DFT results

inward Cl transport at the C54-TiSi2(131) surface terminated by both Si and Ti, axes a < b < c, 1.4 Cl atoms/nm², from its most stable site on the surface to that 2.15 to 4.3 Å deep by r2SCAN+rVV10 on rescaled rev-vdW-DF2 geometries (remark: not checked against measurements; the saddle leads to a state with a displaced host atom) => overall energy barrier without zero-point correction 6.85 eV
inward diffusion of C on ferromagnetic Ni (111), 2.1 C nm⁻², initial state: lowest-energy site ≤ 2.15 Å deep, final state: lowest-energy site 2.15–4.3 Å deep by BEEF-vdW on rescaled rev-vdW-DF2 geometries (remark: the same calculation in rev-vdW-DF2 missed its lab check) => overall energy barrier without zero-point correction 2.10 eV
carbon in-diffusion at Ti(0001), C coverage 1.9 atoms/nm², from the most stable surface site to the most stable subsurface site up to 2.15 Å deep by RPBE on rescaled rev-vdW-DF2 geometries (remark: the same calculation in rev-vdW-DF2 missed its lab check; magnetic, but relaxed without spin) => overall energy barrier without zero-point correction 0.21 eV
hydroxylated β-Ga2O3(010), with 5.8 terminal OH and 5.8 bridging OH per nm², reaction O-H* + Sn(NMe2)4 → O-Sn(NMe2)3* + HNMe2 (first ligand exchange), 1.37 nm² cell by HSE06-D3(BJ)//r2SCAN+rVV10 (remark: r2SCAN+rVV10 missed its lab check on barriers; a lower path may exist; the path ends above the lowest product, and the step's own rise may be far lower) => overall barrier for reaction and desorption, taken as the largest uphill energy difference from any earlier to any later state 0.40 eV
ZnF2(110) with one added ZnF2 unit, ligand transfer F* + SiCl2(CH3)2 → Cl* + SiFCl(CH3)2, which hands Cl to the added Zn atom (originally bonded to 5 F), 1.65 nm^2 surface supercell by rev-vdW-DF2//r2SCAN+rVV10 (remark: r2SCAN+rVV10 missed its lab check on barriers; the product has a lower form) => effective barrier including desorption, defined as the largest rise from any state to a later state 1.01 eV
inward diffusion of O at the Al/Ru-terminated RuAl(110) surface, 1.3 O atoms/nm², from its most stable site on the surface to that up to 2.15 Å deep by r2SCAN+rVV10 on rescaled rev-vdW-DF2 geometries (remark: not checked against measurements; the slab may have a lower magnetic state) => overall energy barrier without zero-point correction 2.23 eV
F penetration into RhAl(110) (Al/Rh termination), the most weakly bound atom of an adsorbed layer of 10.6 F atoms/nm² (8 per cell), with the others left on the surface, from its most stable site on the surface to that 2.15 to 4.3 Å deep by rev-vdW-DF2 (remark: not checked against measurements; the layer reconstructs the surface, and other reconstructions may be lower; metastable, as a structure with another adatom moved lies lower) => overall energy barrier without zero-point correction 4.31 eV, ΔE_ZPE (transition state minus initial state) 0.01 eV, ν_0(300 °C) 1.7e+12 s⁻¹
H in-diffusion at Ru(10-15) (stepped surface), initial state: most stable subsurface site down to 2.15 Å, final state: most stable site 2.15–4.3 Å deep, moving atom: the most weakly adsorbed of 10 H per cell (9.9 nm⁻²), others remain adsorbed by rev-vdW-DF2 (remark: not checked against measurements) => overall energy barrier without zero-point correction 0.66 eV, ΔE_ZPE (transition state minus initial state) 0.06 eV, ν_0(300 °C) 8.6e+12 s⁻¹
InF3(01-12) surface, ligand transfer F* + HCOOH → HCOO* + HF, which hands HCOO to a top In atom (originally bonded to 6 F), 1.17 nm^2 surface supercell by ωB97M-V//r2SCAN+rVV10 (remark: r2SCAN+rVV10 missed its lab check on barriers; a lower path may exist; the barrier may be largely the molecule's release from another site; the product has a lower form) => effective barrier including desorption, defined as the largest rise from any state to a later state 1.15 eV
amorphous Ta2O5 with an areal OH density of 4.7 groups/nm², reaction O-H* + O-Ti(OiPr)3* → (O)2Ti(OiPr)2* + iPrOH (later ligand exchange; following O-H* + Ti(OiPr)4 → O-Ti(OiPr)3* + iPrOH; the grafted Ti is bonded to two O and one OH of the surface), periodic surface cell, 1.27 nm² by r2SCAN+rVV10 (remark: this method missed its lab check on barriers; one patch of a glass that a learned potential made; the path ends above the lowest product, and the step's own rise may be far lower) => energetic span of the reaction path, desorption included (largest rise from any state to a later one) 1.90 eV
LiF(100) surface, ligand transfer F* + SiBr(CH3)3 → Br* + SiF(CH3)3, which hands Br to a top Li atom (originally bonded to 5 F), 1.18 nm^2 surface supercell by rev-vdW-DF2//r2SCAN+rVV10 (remark: r2SCAN+rVV10 missed its lab check on barriers; the product has a lower form) => effective barrier including desorption, defined as the largest rise from any state to a later state 1.56 eV
α-quartz SiO2(0001) with a geminal silanol density of 9.7 nm⁻², etch step (*O)2SiF2 + HCl(g) + NH3(g) → (*O)SiClF2 + *OH + NH3(g) (HCl breaking the Si-O back bond, with NH3 as the proton's relay), supercell cross-section 1.44 nm² by HSE06-D3(BJ)//r2SCAN+rVV10 with a ωB97M-V cluster correction (remark: r2SCAN+rVV10 missed its lab check on barriers; a better way to the gas may need less; a higher saddle may lie on the way; a proton is already shared or passed in the adsorbed state; the saddle covers only a later part of the step) => overall reaction barrier, taken as the greatest climb from any state to a later one on the energy profile including desorption 2.15 eV
hydroxyl-terminated hexagonal La2O3(0001) with a surface OH density of 10.0 nm⁻², reaction O-H* + O-AlCl2* → (O)2AlCl* + HCl (later ligand exchange; following O-H* + AlCl3 → O-AlCl2* + HCl; the grafted Al is bonded to one O and one OH of the surface), periodic surface cell, 1.20 nm² by r2SCAN+rVV10 (remark: this method missed its lab check on barriers; the products lie above the transition state; the saddle covers only part of the step) => energetic span of the reaction path, desorption included (largest rise from any state to a later one) 2.22 eV
ScF3(100), fivefold site, ligand transfer F* + SiCl3(CH3) → Cl* + SiFCl2(CH3), which hands Cl to a top Sc atom (originally bonded to 5 F), 1.62 nm^2 surface supercell by ωB97M-V//r2SCAN+rVV10 (remark: r2SCAN+rVV10 missed its lab check on barriers; a more strongly bound state lies off this path; the barrier may be largely the molecule's release from another site) => effective barrier including desorption, defined as the largest rise from any state to a later state 0.51 eV
H-terminated diamond(111) with one H per top C atom, etch step (*C)3CH + F(g) → (*C)3C• + HF(g) (F• taking H), 0.88 nm^2 surface supercell by HSE06-D3(BJ)//r2SCAN+rVV10 (remark: this method missed its lab check on barriers; no saddle was found; semilocal DFT tends to lower or remove radicals' barriers) => effective barrier including desorption, defined as the largest rise from any state to a later state 0.42 eV
inward diffusion of O at the Al-terminated gamma-TiAl(110) surface, indices of the four-atom cell, the most weakly bound atom of an adsorbed layer of 10.2 O atoms/nm² (7 per cell), with the others left on the surface, from its most stable site on the surface to that up to 2.15 Å deep by rev-vdW-DF2 (remark: not checked against measurements; the saddle leads to a state with another adatom moved) => overall energy barrier without zero-point correction 0.92 eV, ΔE_ZPE (transition state minus initial state) -0.03 eV, ν_0(300 °C) 8e+12 s⁻¹
fluorinated monoclinic ZrO2(-111), with 18.0 F per nm², ligand transfer F* + AlH(CH3)2 → H* + AlF(CH3)2, which hands H to a top Zr atom (originally bonded to 5 F and 3 O), 1.33 nm² cell by rev-vdW-DF2//r2SCAN+rVV10 (remark: r2SCAN+rVV10 missed its lab check on barriers; a higher saddle may lie on the way; a lower path may exist; the product has a lower form; the saddle may be that of another motion; the starting site has a lower form; the surface is metastable, as it has a lower form) => effective barrier including desorption, defined as the largest rise from any state to a later state 2.04 eV
β-ZrF4(100) slab with one ZrF4 unit added, ligand transfer F* + Zn(C2H5)2 → C2H5* + ZnF(C2H5), which hands C2H5 to the added Zr atom (originally bonded to 6 F), 1.54 nm^2 surface supercell by ωB97M-V//r2SCAN+rVV10 (remark: r2SCAN+rVV10 missed its lab check on barriers; a lower path may exist; the product has a lower form) => effective barrier including desorption, defined as the largest rise from any state to a later state 2.43 eV
outward hopping of atomic B at the Rh(100) facet, boron at 1.7 atoms per nm², moving from its lowest energy minimum at depths of 2.15 to 4.3 Å to its lowest at depths up to 2.15 Å by RPBE on rescaled rev-vdW-DF2 geometries (remark: not checked against measurements) => overall energy barrier without zero-point correction 1.81 eV
fluorine-passivated wurtzite ZnO(10-10) with 11.9 fluorine atoms per nm², ligand transfer F* + HfCl4 → Cl* + HfFCl3, which hands Cl to a top Zn atom (originally bonded to 4 F and 1 O), 1.34 nm^2 surface supercell by r2SCAN+rVV10 (remark: this method missed its lab check on barriers; a higher saddle may lie on the way; a more strongly bound state lies off this path; the saddle may be that of another motion; the surface is metastable, as it has a lower form) => effective barrier including desorption, defined as the largest rise from any state to a later state 1.60 eV
fluorinated α-Al2O3(0001), θ(F) = 10.2 nm⁻², ligand transfer F* + Hhfac → hfac* + HF, which hands hfac to a top Al atom (originally bonded to 2 O and 2 F), 1.37 nm^2 surface supercell by ωB97M-V//r2SCAN+rVV10 (remark: r2SCAN+rVV10 missed its lab check on barriers; a more strongly bound state lies off this path; the starting site has a lower form) => effective barrier including desorption, defined as the largest rise from any state to a later state 0.69 eV
inward diffusion of H at the W(100) surface, 1.2 H atoms/nm², from its most stable site on the surface to that up to 2.15 Å deep by RPBE on rescaled rev-vdW-DF2 geometries (remark: the same calculation in rev-vdW-DF2 missed its lab check) => overall energy barrier without zero-point correction 1.68 eV
Si(100)-(2×1), with one H on each dimer atom, etch step (*Si)2(*SiH)Si• + FNO(g) → (*Si)2(*SiH)SiF + NO(g) (the dangling bond taking F from FNO), 1.18 nm² cell by r2SCAN+rVV10 (remark: this method missed its lab check on barriers; no saddle was found; other bonds change too; semilocal DFT tends to lower or remove radicals' barriers) => overall reaction barrier, taken as the greatest climb from any state to a later one on the energy profile including desorption 1.65 eV
inward diffusion of O at the Ir(100) surface, 1.7 O atoms/nm², from its most stable site on the surface to that up to 2.15 Å deep by RPBE on rescaled rev-vdW-DF2 geometries (remark: the same calculation in rev-vdW-DF2 missed its lab check; the real surface reconstructs, unlike this one) => overall energy barrier without zero-point correction 3.42 eV
inward diffusion of N at the Sc-terminated ScSi(010) surface, axes c < a < b, the most weakly bound atom of an adsorbed layer of 10.3 N atoms/nm² (6 per cell), with the others left on the surface, from its most stable site up to 2.15 Å deep to that 2.15 to 4.3 Å deep by r2SCAN+rVV10 on rescaled rev-vdW-DF2 geometries (remark: not checked against measurements) => overall energy barrier without zero-point correction 1.54 eV
outdiffusion of atomic oxygen at the nickel/silicon-terminated NiSi(010) surface, b < a < c, 1.7 × 10¹⁴ cm⁻² O, initial state the most stable site at 2.15–4.3 Å, final state the most stable site up to 2.15 Å deep by r2SCAN+rVV10 on rescaled rev-vdW-DF2 geometries (remark: not checked against measurements; metastable, as a structure with a displaced host atom lies lower; the saddle leads to a state with a displaced host atom) => overall energy barrier without zero-point correction 0.24 eV
outward diffusion of H at the Mo/Si-terminated tetragonal MoSi2(110) surface, subsurface (up to 2.15 Å deep) → surface, most stable site of each, for the weakest-bound H at 9.3 atoms/nm² (5/cell), others still adsorbed by rev-vdW-DF2 (remark: not checked against measurements) => overall energy barrier without zero-point correction 0.23 eV, ΔE_ZPE (transition state minus initial state) -0.04 eV, ν_0(300 °C) 1e+13 s⁻¹
outward hopping of atomic N at the Mo(111) facet, subsurface (up to 2.15 Å deep) → surface, most stable site of each, for the weakest-bound N at 5.8 atoms/nm² (3/cell), others still adsorbed by rev-vdW-DF2 (remark: not checked against measurements) => overall energy barrier without zero-point correction 1.38 eV, ΔE_ZPE (transition state minus initial state) -0.02 eV, ν_0(300 °C) 7e+12 s⁻¹
outward diffusion of O at the Co/Si-terminated CoSi(100) surface, the most weakly bound atom of an adsorbed layer of 5.1 O atoms/nm² (4 per cell), with the others left on the surface, from its most stable site up to 2.15 Å deep to that on the surface by r2SCAN+rVV10 on rescaled rev-vdW-DF2 geometries (remark: not checked against measurements; the slab may have a lower magnetic state; the saddle leads to a state with another adatom moved) => overall energy barrier without zero-point correction 0.22 eV
O diffusion into the Al-terminated NiAl(100) surface, O coverage 1.5 atoms/nm², from the most stable surface site to the most stable subsurface site up to 2.15 Å deep by BEEF-vdW on rescaled rev-vdW-DF2 geometries (remark: not checked against measurements; run without spin, though it may be magnetic) => overall energy barrier without zero-point correction 3.47 eV
NH2/H-terminated AlN(10-10) (one NH2 per surface Al, one H per surface N), reaction N-H* + BCl3 → N-BCl2* + HCl (first ligand exchange), slab area 0.93 nm² per cell by HSE06-D3(BJ)//r2SCAN+rVV10 (remark: r2SCAN+rVV10 missed its lab check on barriers; the path ends above the lowest product, and the step's own rise may be far lower) => overall barrier for reaction and desorption, taken as the largest uphill energy difference from any earlier to any later state 1.36 eV
θ-TaN(0001) with 1 ML NH on the bulk-continuation N sites, reaction N-H* + Ta(NtBu)(NEtMe)3 → N-Ta(NtBu)(NEtMe)2* + HNEtMe (first ligand exchange), periodic surface cell, 0.89 nm² by RPBE//r2SCAN+rVV10 (remark: r2SCAN+rVV10 missed its lab check on barriers; a higher saddle may lie on the way; crowded by its periodic images; includes a rearrangement after desorption; its electronic state is in doubt) => energetic span of the reaction path, desorption included (largest rise from any state to a later one) 3.60 eV